Within HSE06 + spin-orbit coupling, 1T-ZrTe2 (P-3m1) is found to have an intrinsic Seebeck coefficient at 300 K with DOS scattering of 13 μV K⁻¹, an intrinsic Seebeck coefficient at 600 K with DOS scattering of 32 μV K⁻¹ and an intrinsic Seebeck coefficient at 900 K with DOS scattering of 40 μV K⁻¹.

AgAlGeTe4 (I-4, no. 82) was studied in HSE06 + spin-orbit coupling, where its intrinsic Seebeck coefficient at 600 K with DOS scattering equals -12 μV K⁻¹ and its intrinsic Seebeck coefficient at 900 K with DOS scattering equals -151 μV K⁻¹.

CuAsO3 (R-3, no. 148) was studied in HSE06 + spin-orbit coupling, where its intrinsic Seebeck coefficient at 600 K with DOS scattering equals -555 μV K⁻¹ and its intrinsic Seebeck coefficient at 900 K with DOS scattering equals -336 μV K⁻¹.

Within r2SCAN + spin-orbit coupling, CuNbO3 (P2_1/c, no. 14) (remark: The undoped crystal's own electrons and holes change the coefficient by 10 μV/K or more up to 10¹⁸ per cm³ at 600 K and up to 10²⁰ at 900 K, and the second set's often at heavier doping and lower temperature too. Those values, of which some even have their sign reversed, hang on the gap, and on giving electrons and holes the same relaxation time. r2SCAN usually makes a gap too narrow. HSE06 gives these bands a gap of 1.80 eV) is found to have an intrinsic Seebeck coefficient at 600 K with DOS scattering of -681 μV K⁻¹ and an intrinsic Seebeck coefficient at 900 K with DOS scattering of -474 μV K⁻¹.